Computed values

trigonal AuCu₂ in P3̄m1, -3% uniaxial strain along [0001] / LDA (remark: doubtful) / strain energy per atom: 7.935 meV per atom
wurtzite ZnO in P63mc, +1.2% uniaxial strain along [0001] / r2SCAN / strain energy per atom: 0.787 meV per atom / σ_uniaxial (tensile > 0): 1.816 GPa